{"compound": "Hf2ZrNbN4", "space_group": "P-6m2", "system": "(11-20) surface plane, 7.7 Å film", "method": "DFT-HSE06", "remark": "doubtful: it includes the strain energy of another functional's geometry", "surface energy γ [J m-2]": 2.44}
{"compound": "monoclinic lead(II) selenate", "system": "(001) surface plane, 3.5 Å film", "method": "rev-vdW-DF2", "remark": "doubtful: it includes the strain energy of another functional's geometry", "surface energy γ [J m-2]": 0.39}